According to RPBE on rescaled r2SCAN geometries, a freestanding 1.29-nm-thick (100)-oriented thin film of nickel monoaluminide [Pm-3m, No. 221] (thickness 9 atomic layers, two Al-terminated surfaces, T = 300 K, I ∥ [010]) (remark: not checked against measurements) has a width-normalised ballistic conductance for a chemical potential shift of -0.2 eV of 17.2 G₀/nm, a width-normalised ballistic conductance for a chemical potential shift of -0.1 eV of 16.0 G₀/nm, a width-normalised ballistic conductance for a chemical potential shift of +0.1 eV of 16.7 G₀/nm and a width-normalised ballistic conductance for a chemical potential shift of +0.2 eV of 17.2 G₀/nm.

According to RPBE on rescaled r2SCAN geometries, a freestanding 0.62-nm-thick (110)-oriented thin film of ruthenium monosilicide [Pm-3m, No. 221] (3 monolayers, 300 K, transport along [1-10]) (remark: not checked against measurements) has a ballistic-limit G/W of 6.75 G₀/nm, a ballistic conductance normalised to cross-sectional area of 0.837 ×10¹⁵ S/m², a ballistic conductance per unit area normalised by its bulk value of 1.90 and a conductivity relative to bulk at the same constant relaxation time of 1.10.

At the r2SCAN level, a freestanding 1.07-nm-thick (001)-oriented thin film of titanium trialuminide [I4/mmm, No. 139] (D022 structure, 5 atomic layers, both faces Al-terminated, 300 K, current along [010]) (remark: not checked against measurements) shows a ballistic-limit G/W of 5.50 G₀/nm, a ballistic conductance normalised to cross-sectional area of 0.399 ×10¹⁵ S/m², a ballistic conductance per unit area normalised by its bulk value of 0.723 and a conductivity relative to bulk at the same constant relaxation time of 0.522.

According to PBEsol on rescaled r2SCAN geometries, a freestanding 0.77-nm-thick (100)-oriented thin film of iridium [Fm-3m, No. 225] (4 monolayers, 300 K, transport along [001]) (remark: not checked against measurements) has a ballistic-limit G/W of 22.2 G₀/nm, a ballistic conductance normalised to cross-sectional area of 2.24 ×10¹⁵ S/m², a ballistic conductance per unit area normalised by its bulk value of 1.09 and a conductivity relative to bulk at the same constant relaxation time of 0.760.

At the RPBE on rescaled r2SCAN geometries level, a freestanding 1.84-nm-thick (110)-oriented thin film of copper dialuminide [I4/mcm, No. 140] (atomic layers: 17, termination: Al on both faces, as-cut spacing to next Al layer: 1.35 Å, temperature: 300 K, transport direction: [1-1-1]) (remark: not checked against measurements) shows a ballistic-limit G/W of 19.5 G₀/nm, a ballistic conductance normalised to cross-sectional area of 0.805 ×10¹⁵ S/m², a ballistic conductance per unit area normalised by its bulk value of 0.829 and a conductivity relative to bulk at the same constant relaxation time of 0.635.

At the RPBE on rescaled r2SCAN geometries level, a freestanding 1.95-nm-thick (001)-oriented thin film of moly disilicide [I4/mmm, No. 139] (slab of 15 atomic planes cleaved to leave Si 1.29 Å above the underlying Mo plane on each face, conduction along [110] at 300 K) (remark: not checked against measurements) shows a width-normalised ballistic conductance for a chemical potential shift of -0.2 eV of 6.33 G₀/nm, a width-normalised ballistic conductance for a chemical potential shift of -0.1 eV of 4.72 G₀/nm, a width-normalised ballistic conductance for a chemical potential shift of +0.1 eV of 5.95 G₀/nm and a width-normalised ballistic conductance for a chemical potential shift of +0.2 eV of 7.94 G₀/nm.

According to RPBE on rescaled r2SCAN geometries, a free-standing 4.95 nm thick (111) film of Cu [Fm-3m] (24 atomic layers, 300 K, current along [1-21]) (remark: not checked against measurements) has a ballistic-limit G/W of 67.2 G₀/nm, a ballistic conductance normalised to cross-sectional area of 1.02 ×10¹⁵ S/m², a ballistic conductance per unit area normalised by its bulk value of 0.954 and a conductivity relative to bulk at the same constant relaxation time of 0.933.

According to PBEsol on rescaled r2SCAN geometries, a free-standing 0.21 nm thick (110) film of IrAl [Pm-3m] (1 atomic layer, 300 K, current along [1-10]) (remark: not checked against measurements) has a ballistic-limit G/W of 4.04 G₀/nm, a ballistic conductance normalised to cross-sectional area of 1.48 ×10¹⁵ S/m², a ballistic conductance per unit area normalised by its bulk value of 4.61, a conductivity relative to bulk at the same constant relaxation time of 5.18 and a relative contribution of the majority spin channel to the total ballistic conductance of 49 %.

At the RPBE on rescaled r2SCAN geometries level, a freestanding 0.49-nm-thick (100)-oriented thin film of dinickel silicide [Pnma, No. 62] (atomic layers: 12, termination: Ni on both faces, as-cut spacing to next Ni layer: 0.63 Å, temperature: 300 K, transport direction: [010]) (remark: not checked against measurements) shows a width-normalised ballistic conductance for a chemical potential shift of -0.2 eV of 5.95 G₀/nm, a width-normalised ballistic conductance for a chemical potential shift of -0.1 eV of 5.03 G₀/nm, a width-normalised ballistic conductance for a chemical potential shift of +0.1 eV of 4.93 G₀/nm and a width-normalised ballistic conductance for a chemical potential shift of +0.2 eV of 4.92 G₀/nm.

According to r2SCAN, a freestanding 0.78-nm-thick (111)-oriented thin film of ruthenium monoaluminide [Pm-3m, No. 221] (conduction along [10-1] at 300 K, ordered array of 6.5 oxygen adatoms per nm² on the upper face of 9 atomic layers ending in aluminum on both sides) (remark: not checked against measurements) has a width-normalised ballistic conductance for a chemical potential shift of -0.2 eV of 4.18 G₀/nm, a width-normalised ballistic conductance for a chemical potential shift of -0.1 eV of 4.10 G₀/nm, a width-normalised ballistic conductance for a chemical potential shift of +0.1 eV of 4.53 G₀/nm and a width-normalised ballistic conductance for a chemical potential shift of +0.2 eV of 5.15 G₀/nm.

According to r2SCAN, a freestanding 1.77-nm-thick (001)-oriented thin film of niobium monoarsenide [I4_1md, No. 109] (12 atomic planes, different top and bottom terminations (top: Nb), ordered array of 8.3 H adatoms per nm² on the upper surface, at 300 K, current flow in the better-conducting in-plane ⟨100⟩ direction) (remark: not checked against measurements; magnetic here, unlike the bulk, perhaps spuriously; functionals differ widely on its moments) has a width-normalised ballistic conductance for a chemical potential shift of -0.2 eV of 8.83 G₀/nm, a width-normalised ballistic conductance for a chemical potential shift of -0.1 eV of 7.68 G₀/nm, a width-normalised ballistic conductance for a chemical potential shift of +0.1 eV of 4.97 G₀/nm and a width-normalised ballistic conductance for a chemical potential shift of +0.2 eV of 4.87 G₀/nm.

According to r2SCAN, a freestanding 0.92-nm-thick (111)-oriented thin film of cobalt disilicide [Fm-3m, No. 225] (slab of 9 atomic planes cleaved to leave Si 0.77 Å above the underlying Co plane on each face, conduction along [10-1] at 300 K) (remark: not checked against measurements) has a width-normalised ballistic conductance for a chemical potential shift of -0.2 eV of 12.6 G₀/nm, a width-normalised ballistic conductance for a chemical potential shift of -0.1 eV of 12.5 G₀/nm, a width-normalised ballistic conductance for a chemical potential shift of +0.1 eV of 10.0 G₀/nm and a width-normalised ballistic conductance for a chemical potential shift of +0.2 eV of 8.00 G₀/nm.